Computed values

At the DFT-PBE level, CoCuP2Y(100) (#119) (5.8 Å film) shows a surface energy of 1.44 J/m².

According to MACE-MPA-0 (machine-learned potential), LaSbTe(100) (#129) (4.4 Å film) has a surface energy of 0.48 J/m².

According to PBE+U, the (100) surface of rutile VO2 (P42/mnm) (6.9 Å film) (remark: doubtful: it includes the strain energy of another functional's geometry) has a surface energy of 0.73 J/m².

At the DFT-PBEsol level, Si2TaTi(11-20) (#187) (8.7 Å film) shows a surface energy of 2.12 J/m².

At the DFT-r2SCAN level, the (110) surface of MnCoAl2 (P4/mmm) (5.9 Å film) (remark: doubtful: it includes the strain energy of another functional's geometry) shows a surface energy of 2.02 J/m².

At the MACE-MPA-0 (machine-learned potential) level, vacancy-ordered double perovskite Cl6Cs2Hf(110) (10.9 Å film) shows a surface energy of 0.09 J/m².

At the DFT-PBEsol level, CdHgSe2(11-20) (#156) (8.7 Å film) shows a surface energy of 0.23 J/m².

At the DFT-r2SCAN level, MgO2Zn(11-20) (#156) (6.6 Å film) shows a surface energy of 1.34 J/m².